Calculated properties

- Sr2CaAg6 (space group P6/mmm), (10-10) surface, 21.2 Å film: r2SCAN density of states within about 0.2 eV of the Fermi energy 0.337 states/eV per atom
- Al5NiFe4(110) (space group P4/mmm), 6.1 Å thin film: HSE06 density of states within about 0.2 eV of the Fermi energy 0.273 states/eV per atom, largest single-site spin moment (m_max) 2.742 μB
- TaWS4 (space group Pmmn), sheet, 1 layer: r²SCAN+D3(BJ)+SOC density of states within about 0.2 eV of the Fermi energy 0.373 states/eV per atom
- Sc5PdNi4 (space group P4/mmm), (110) surface, 8.9 Å film: PBEsol density of states within about 0.2 eV of the Fermi energy 0.692 states/eV per atom
- NiIr2, (001)-oriented slab, approximately 12 Å thick, {110} in cubic notation, with copper replacing the outermost iridium: HSE06 density of states within about 0.2 eV of the Fermi energy 0.721 states/eV per atom
- Ir2EuSi2 (space group I4/mmm): PBEsol+SOC density of states within about 0.2 eV of the Fermi energy 1.045 states/eV per atom, largest single-site spin moment (m_max) 6.363 μB, largest magnitude of the atomic orbital moment μL 0.510 μB
- Ni2SrP2 (space group I4/mmm): r2SCAN density of states within about 0.2 eV of the Fermi energy 0.595 states/eV per atom
- Mo13W2(001) (space group P-1), 12.8 Å thin film: PBEsol (remark: doubtful: a label or description may not fit the structure that was computed) density of states within about 0.2 eV of the Fermi energy 0.723 states/eV per atom
- AlGa2Au3(001) (space group Pmmn), 5.2 Å thin film: HSE06 density of states within about 0.2 eV of the Fermi energy 0.267 states/eV per atom
- TcCs2Br4I2(100) (space group I4/mmm), 7.8 Å thin film: rev-vdW-DF2 density of states within about 0.2 eV of the Fermi energy 1.573 states/eV per atom
- Cu4Ni(101) (space group I4/mmm), 9.9 Å thin film: vdW-DF-cx density of states within about 0.2 eV of the Fermi energy 0.608 states/eV per atom
- Sn2Ga3PtY3 (space group P-62m): PBEsol density of states within about 0.2 eV of the Fermi energy 0.454 states/eV per atom, arithmetic mean of the Voigt and Reuss shear moduli 32.34 GPa, Young's modulus (Voigt–Reuss–Hill average) 85.09 GPa, c11 97.95 GPa, c12 66.90 GPa, c13 53.64 GPa
- Ag5Al, (11-20) film, about 9 Å thick ({110} on the underlying cubic axes), with Cd for the outermost Ag: HSE06 density of states within about 0.2 eV of the Fermi energy 0.281 states/eV per atom
- CoLa3(100) (space group Pnma), 6.9 Å thin film: PBEsol density of states within about 0.2 eV of the Fermi energy 1.127 states/eV per atom
- MoCrAs2(010) (space group Pmc21), 12.5 Å thin film: HSEsol density of states within about 0.2 eV of the Fermi energy 0.390 states/eV per atom
- YCuBC (space group P4/nmm), (100) surface, 7.1 Å film: r²SCAN+rVV10 density of states within about 0.2 eV of the Fermi energy 0.391 states/eV per atom